r2SCAN+rVV10 run on Ag2UCl6 (P-6) finished: shear modulus = 15 GPa, modulus of elasticity in tension = 40 GPa